Calculated properties

According to r2SCAN, the (100) surface of Heusler MgNi2In (space group Fm-3m) (ending in half a plane of Ni over MgIn) has a specific surface energy of 1.8 J/m2. According to r2SCAN+U, a random alloy of Sr2V0.25Ru0.75O4 (space group I4/mmm) (remark: One of its two starts of the spins gave no result, and may have been far lower, so its energies are only upper limits) has an average magnitude of the local Ru spin moment (atomic spheres) of 0.90 μ_B, an average magnitude of the local V spin moment (atomic spheres) of 0.85 μ_B and an average magnitude of the local O spin moment (atomic spheres) of 0.05 μ_B. According to PBE0, a V_{O}-Zr_{Y} pair in cubic Y2O3 has a (+3/+2) thermodynamic transition level above the valence band edge of 3.24 eV, a (+2/+1) thermodynamic transition level above the valence band edge of 4.13 eV, a (+1/0) thermodynamic transition level above the valence band edge of 5.35 eV, a (0/-1) thermodynamic transition level above the valence band edge of 5.68 eV and a (-1/-2) thermodynamic transition level above the valence band edge of 5.97 eV. At the r2SCAN level, the Sc2GeS(10-14) surface (space group R-3m) (top layer Sc2GeS, then Sc2GeS) shows a specific surface energy of 0.8 J/m2. At the r2SCAN level, the pyrite PtP2(100) surface (top layer P, then Pt) shows a computed energy gap at the surface of 0.19 eV. At the r2SCAN with HSE06 band edges level, S_{O} in La3CoWO6S3 (space group P63/m) (under the most favorable growth conditions for the defect) shows an E_f(q = 0, EF = E_VBM) of 1.69 eV. According to r2SCAN, the (0001) surface of Ti6O (space group P-31c) (ending in O over 3 Ti) has a work function φ of 4.0 eV. According to r2SCAN+U, a random alloy of Sr2Cr0.5Al0.5TaO6 (space group Fm-3m) (remark: The cell didn't keep the structure that is given, since the atoms of one kind of site moved 0.14 Å together, so its values are those of a distorted form) has an average magnitude of the local Cr spin moment (atomic spheres) of 2.36 μ_B. At the HSE06 level, a random alloy of Cd0.5Zn0.5GeAs2 (space group I-42d) shows a computed band-gap bowing of 0.19 eV. At the HSE06 level, the random-alloy phase of CaVxTi1−xO3 (x = 0.125) (space group Pnma) shows a computed E_gap of 2.4 eV. At the r2SCAN+rVV10 level, the (210) surface of rock-salt BaSe (space group Fm-3m) (ending in BaSe over BaSe, from the bulk band edges) shows an EA of 2.3 eV. When BaSe (cubic, Fm-3m) is measured, the electron affinity is 0.95 eV (298 K). At the HSE06 level, Sb_{S} in CdAl4Sb4S (space group R3m) shows a (0/-1) thermodynamic transition level above the valence band edge of 0.05 eV and a (0/-1) thermodynamic transition level below the conduction band edge of 1.29 eV. At the r2SCAN level, a neutral O vacancy in TiRu3O8 (space group Immm) (site 4g at 0 0.31 0, O-rich) shows a defect formation energy of 3.4 eV. According to r2SCAN+rVV10 with HSE06 band edges, Dy substituting for Ge in alpha-GeTe (space group R3m) (in the growth that favours it most) (remark: further charges may be stable) has a formation energy with the Fermi level at midgap of 1.10 eV. According to HSE06, interstitial H in Li2Mg2(SO4)3 (space group Pbcn) has a (+1/-1) thermodynamic transition level above the valence band edge of 4.35 eV and a (+1/-1) thermodynamic transition level below the conduction band edge of 3.42 eV. At the r2SCAN level, the YAuSi(10-10) surface (space group P63/mmc) (top layer half a plane of Y, then AuSi) shows a work function φ of 2.5 eV.